Calculations on the Hf–Sr complex (Hf_La–Sr_La) in A-type La2O3 (charge +1, spin 1/2, about C1 symmetry, nucleus: O with 1 O at 2.42 Å and 5 La at 2.66 to 2.81 Å, with the most spin) with HSE (remark: a lower, rearranged state exists) yield a PAW-sphere p spin population of the atom of 0.611 electrons.
With HSE, we obtain for the F–La complex (F_O–La_Al) in α-Al2O3 (charge 0, spin 1/2, about C1 symmetry, nucleus: O with 4 Al at 1.87 to 2.01 Å, 1.9 Å from the atom with the most spin) (remark: this charge is never the stable one) a PAW-sphere p spin population of the atom of 0.021 electrons.
Calculations on B on Si's site next to N on O's site in Si2N2O (Cmc21) (charge -1, spin 1/2, about C1 symmetry, nucleus: N with 1 B at 1.60 Å and 2 Si at 1.70 to 1.71 Å, 2.43 Å from the atom with the most spin) with HSE yield a PAW-sphere p spin population of the atom of 0.041 electrons.
With HSE, we obtain for Ta on Hf's site next to interstitial H in HfO2 (Pca21) (charge -3, spin 1/2, about C1 symmetry, nucleus: O with 3 Hf at 2.03 to 2.13 Å, 3.26 Å from the atom with the most spin) (remark: the electron may be partly the host's own) a PAW-sphere p spin population of the atom of 0.008 electrons.
With HSE, we obtain for the Si–O complex (Si_Hf–O_i) in ordered Hf0.5Zr0.5O2 (Pc, No. 7) (polar orthorhombic phase, Hf and Zr in alternate (001) planes, charge +1, spin 1/2, about C1 symmetry, nucleus: O with 1 O at 1.31 Å and 1 Si at 1.83 Å, part of the defect and with the most spin) (remark: this charge is never the stable one) a PAW-sphere p spin population of the atom of 0.485 electrons.
With HSE, we obtain for vanadium at the Zr position in monoclinic ZrO2 (charge -2, spin 3/2, about C1 symmetry, nucleus: O with 3 Zr at 2.11 to 2.21 Å and 1 V at 2.21 Å, 2.21 Å from the atom with the most spin) a PAW-sphere p spin population of the atom of 0.001 electrons.
With HSE, we obtain for the Li–Ti complex (Li_Ga–Ti_Ga) in β-Ga2O3 (C2/m, No. 12) (charge +2, spin 3/2, on the Ga site with 4 O at a mean 1.84 Å and the Ga site with 6 O at a mean 2.00 Å, about Cs symmetry, nucleus: O with 1 Li at 1.89 Å and 2 Ga at 1.89 to 2.01 Å, 2.99 Å from the atom with the most spin, mean of 2 alike) (remark: the ground state is unsure) a PAW-sphere p spin population of the atom of 0.663 electrons.
With HSE, we obtain for the Sc–Zr complex (Sc_Al–Zr_Al) in wurtzite AlN (P6_3mc, No. 186) (charge 0, spin 1/2, about C1 symmetry, nucleus: N with 3 Al at 1.86 to 1.89 Å and 1 Zr at 2.12 Å, 2.12 Å from the atom with the most spin) a PAW-sphere p spin population of the atom of 0.018 electrons.
With HSE, we obtain for the S–O complex (S_O–O_i) in low quartz (SiO2) (charge +1, spin 1/2, about C1 symmetry, nucleus: O with 2 Si at 1.61 to 1.62 Å, 2.98 Å from the atom with the most spin) a PAW-sphere p spin population of the atom of 0.013 electrons.
Calculations on Mn on Ga's site next to a vacancy of N in wurtzite GaN (P63mc) (charge +3, spin 2, about Cs symmetry, nucleus: N with 1 Mn at 1.88 Å and 3 Ga at 1.93 to 1.99 Å, 1.88 Å from the atom with the most spin, mean of 2 alike) with HSE yield a PAW-sphere p spin population of the atom of -0.018 electrons.
Calculations on the Ag–vacancy complex (Ag_Zn–V_O) in wurtzite ZnO (P6_3mc, No. 186) (charge +2, spin 1/2, about Cs symmetry, nucleus: O with 3 Zn at 1.98 to 2.01 Å and 1 Ag at 2.13 Å, 2.13 Å from the atom with the most spin) with HSE yield a PAW-sphere p spin population of the atom of 0.226 electrons.
Calculations on the N–Y complex (N_O–Y_Hf) in hafnon (HfSiO4) (charge 0, spin 1, about Cs symmetry, nucleus: O with 1 Si at 1.62 Å, 1 Hf at 2.18 Å and 1 Y at 2.25 Å, 2.67 Å from the atom with the most spin) with HSE yield a PAW-sphere p spin population of the atom of 0.015 electrons.
With HSE, we obtain for the F–vacancy complex (F_O–V_O) in α-quartz GeO2 (P3_121, No. 152) (charge 0, spin 1/2, about C1 symmetry, nucleus: O with 2 Ge at 1.74 to 1.78 Å, 4.13 Å from the atom with the most spin) (remark: this charge is never the stable one) a PAW-sphere p spin population of the atom of 0.055 electrons.
With HSE, we obtain for the Li–Sc complex (Li_Mg–Sc_Mg) in rock-salt MgO (charge +1, spin 1/2, about Cs symmetry, nucleus: O with 6 Mg at 2.08 to 2.14 Å, 2.93 Å from the atom with the most spin, mean of 2 alike) (remark: HSE06, which gave the structure, may spread the hole too far) a PAW-sphere p spin population of the atom of 0.037 electrons.
Calculations on Zn at the Ti position (Zn_Ti) in anatase TiO2 (I4_1/amd, No. 141) (charge -1, spin 1/2, about C2v symmetry, nucleus: Ti with 6 O at 1.84 to 2.07 Å, 2.07 Å from the atom with the most spin, mean of 2 alike) with HSE (remark: this charge is never the stable one) yield a PAW-sphere p spin population of the atom of -0.003 electrons and a d-projected spin magnetization within the atom's PAW sphere of -0.021 electrons.